Simulation summary

monoclinic ordered Mg0.5Zn0.5O (No. 6) / HSE06@PBE / calculated largest energy gap near the Fermi level 3.561 eV / calculated gap between the highest occupied and lowest unoccupied levels 3.561 eV [measured: Mg0.5Zn0.5O (alloy): band gap 4.5 eV (film, metastable solid solution)]